beta-Ga$_{2}$O$_{3}$, Mg$_\text{Ga}$-Zn$_\text{Ga}$ complex, charge -1, spin 1/2, on the Ga site with 4 O at a mean 1.84 Å and the Ga site with 6 O at a mean 2.00 Å, about C1 symmetry, nucleus: Ga with 4 O at 1.83 to 1.86 Å, 3.3 Å from the atom with the most spin
functional: DD-PBE0 on HSE06 geometries
nuclear quadrupole coupling constant (NQCC) of gallium-69: -18.4 MHz
N↑ − N↓ in the atom's Voronoi cell: -0.002 electrons

GaN, Ag$_\text{i}$, charge +2, spin 1/2, about Cs symmetry, nucleus: Ga with 4 N at 1.90 to 1.95 Å, 1.9 Å from the atom with the most spin
functional: DD-PBE0 on HSE06 geometries
nuclear quadrupole coupling constant (NQCC) of gallium-69: 17.3 MHz
N↑ − N↓ in the atom's Voronoi cell: -0.005 electrons